Calculations on orthorhombic YCrO$_{3}$ [Pnma] (AFM stacking of FM (001) layers) with AM05 yield a net magnetic moment μ of 0.00 μB per atom. Calculations on In3GaBi4 [P-43m] with PET-OMat-S (machine-learned potential) yield a G$_{VRH}$ of 12.98 GPa, a VRH Young's modulus of 34.19 GPa, a single-crystal elastic constant C11 of 41.84 GPa, a single-crystal elastic constant C12 of 25.78 GPa, a single-crystal elastic constant C44 of 17.91 GPa and a ν$_{H}$ of 0.317. Calculations on monoclinic YIn$_{2}$AlN$_{4}$ [Pm] with PBE yield a calculated band gap E$_{g}$ of 0.76 eV. With LAK, we obtain for cubic InTiF$_{4}$ [P$\bar{4}$3m] an enthalpy of formation of -2.87 eV per atom.